First-principles data

Calculations on Cl on O's site next to a vacancy of Al in α-Al2O3 (space group R-3c) (charge +1, spin 1/2, about C1 symmetry) with HSE (remark: the ground state is unsure) yield a N↑ − N↓ summed over all Al atoms of 0.00 electrons, a N↑ − N↓ summed over all Cl atoms of 0.18 electrons and a N↑ − N↓ summed over all O atoms of 0.82 electrons.